Computed values

We ran RPBE ΔSCF on r2SCAN+rVV10 geometries on a surface Ru atom (bonded to H, 6 Al and 4 Ru; level with the adsorbate-free surface's top heavy atom) beside intact adsorbed HfCp(NMe2)3 on RuAl(110) (clean surface) (at a coverage of 1.00/nm²) (remark: its lab check passed, but had no case like this; partly dissociated, with a bond stretched by over 18%; at best metastable, as a reacted form is lower) and found that its XPS chemical shift of Ru 3d5/2 from the substrate component is -0.15 eV.